Compound; System; Theory; Remark; Bond dissociation energy at 0 K [eV]
Ni(CO)3(NH3)(g) dissociating to Ni(CO)2(NH3)(g) and CO(g); -; CCSD(T)//ωB97X-D3(BJ); "not checked against measurements; some of this molecule's thresholds have a large triples correction"; 1.18
gas-phase dissociation Sc(NH2)(OEt)2 → Sc(OEt)2 + NH2; -; CCSD(T)//ωB97X-D3(BJ); not checked against measurements; 4.29
gas-phase dissociation Sc(OH)(OEt)2 → Sc(OH)(OEt) + OEt; -; B2GP-PLYP-D3(BJ)//ωB97X-D3(BJ); "not checked against measurements; a structure keeps a stray imaginary mode"; 4.94
gas-phase dissociation La(OH)(OEt)2 → La(OEt)2 + OH; -; CCSD(T)//ωB97X-D3(BJ); not checked against measurements; 5.14
the gas-phase dissociation SnH3(hmds) → SnH2(hmds) + H; hmds: bis(trimethylsilyl)amido; ωB97M-V//ωB97X-D3(BJ); not checked against measurements; 3.12
the gas-phase dissociation NiCp(OH) → NiCp + OH; -; CCSD(T)//ωB97X-D3(BJ); not checked against measurements; 4.11
gas-phase dissociation MgCpPh → MgCp + Ph; -; B2GP-PLYP-D3(BJ)//ωB97X-D3(BJ); not checked against measurements; 3.21
gas-phase dissociation AsMe2(NEtMe) → AsMe2 + NEtMe; -; ωB97M-V//ωB97X-D3(BJ); not checked against measurements; 2.38
the gas-phase dissociation GeCl2(PMe3) → GeCl2 + PMe3; -; CCSD(T)//ωB97X-D3(BJ); not checked against measurements; 1.10
gas-phase Pd(NH2)(hfac) → Pd(NH2) + hfac; hfac: hexafluoroacetylacetonato; ωB97M-V//ωB97X-D3(BJ); not checked against measurements; 3.04
the gas-phase dissociation LaCl3(NMe3) → LaCl2(NMe3) + Cl; -; PBE0-D3(BJ)//ωB97X-D3(BJ); not checked against measurements; 5.58
gas-phase dissociation NbCl4(OiPr) → NbCl4 + OiPr; -; ωB97M-V//ωB97X-D3(BJ); not checked against measurements; 3.26
gas-phase dissociation Co(CO)2(NO)(py) → Co(CO)(NO)(py) + CO; py: pyridine; r²SCAN-D4//ωB97X-D3(BJ); not checked against measurements; 1.67
gas-phase dissociation LaCl2(OSiMe3) → LaCl(OSiMe3) + Cl; -; B2GP-PLYP-D3(BJ)//ωB97X-D3(BJ); not checked against measurements; 5.22
gas-phase loss of pyridine from TiCl4(py); py: pyridine; r²SCAN-D4//ωB97X-D3(BJ); not checked against measurements; 0.64
gas-phase dissociation Mg(SiMe3)Cl → Mg(SiMe3) + Cl; -; CCSD(T)//ωB97X-D3(BJ); not checked against measurements; 4.91
gas-phase dissociation Mg(OH)(Me-amd) → Mg(Me-amd) + OH; Me-amd: N,N'-dimethylacetamidinato; PBE0-D3(BJ)//ωB97X-D3(BJ); not checked against measurements; 4.65
gas-phase dissociation Hf(NMe2)3(OSiH3) → Hf(NMe2)3 + SiH3O; -; B2GP-PLYP-D3(BJ)//ωB97X-D3(BJ); not checked against measurements; 6.32
gas-phase dissociation Pt(CO)2(PMe3) → Pt(CO)(PMe3) + CO; -; r²SCAN-D4//ωB97X-D3(BJ); not checked against measurements; 1.27
gas-phase dissociation CoCp(CO)(OH2) → Co(CO)(OH2) + Cp; -; r²SCAN-D4//ωB97X-D3(BJ); "not checked against measurements; a ground state's spin is unsure"; 2.94
gas-phase dissociation ScCl3(PMe3) → ScCl2(PMe3) + Cl; -; PBE0-D3(BJ)//ωB97X-D3(BJ); not checked against measurements; 5.38
gas-phase dissociation SbCl2(OiPr) → SbCl(OiPr) + Cl; -; CCSD(T)//ωB97X-D3(BJ); not checked against measurements; 3.57
gas-phase dissociation V(NtBu)I3 → V(NtBu)I2 + I; -; ωB97M-V//ωB97X-D3(BJ); "not checked against measurements; far from the other functionals; the double hybrid and the other functionals disagree"; 1.82
gas-phase dissociation Te(NEtMe)2 → Te(NEtMe) + NEtMe; -; CCSD(T)//ωB97X-D3(BJ); not checked against measurements; 1.83